DFT-HSE06 run on CdSbP (P41) finished: atomic volume = 29 Å3/atom
DFT-r2SCAN run on TiSc2B4S (P-6m2) finished: atomic volume = 11 Å3/atom
r2SCAN+rVV10 run on sulvanite-type copper tantalum telluride finished: atomic volume = 26 Å3/atom
DFT-r2SCAN run on Sn3Ge (I-42d) finished: atomic volume = 32 Å3/atom
r2SCAN+U run on CoBe2CuO4 (P-3m1) finished: atomic volume = 8 Å3/atom
DFT-r2SCAN run on lutetium oxyhydride (LuHO) (F-43m) finished: atomic volume = 11 Å3/atom
DFT-r2SCAN run on TiN3 (P4/mmm) finished: atomic volume = 11 Å3/atom
optB86b-vdW run on BiPb (P4/nmm) finished: atomic volume = 32 Å3/atom
r2SCAN+rVV10 run on InZn3NS3 (R3m) finished: atomic volume = 18 Å3/atom
DFT-r2SCAN run on Pd6ZrLu (Fm-3m) finished: atomic volume = 16 Å3/atom
DFT-r2SCAN run on Sc4NiN3 (P4/mmm) finished: atomic volume = 13 Å3/atom
DFT-PBEsol run on Nb2ZrScN4 (R-3m) finished: atomic volume = 11 Å3/atom
r2SCAN+rVV10 run on Mg3H4O (P-3m1) finished: atomic volume = 10 Å3/atom
DFT-r2SCAN run on Al2CdMgAc (I-4m2) finished: atomic volume = 25 Å3/atom
DFT-r2SCAN run on Ca2Na5SF2 (P-3m1) finished: atomic volume = 28 Å3/atom
DFT-r2SCAN run on U2V2C3 (C2/m) finished: atomic volume = 13 Å3/atom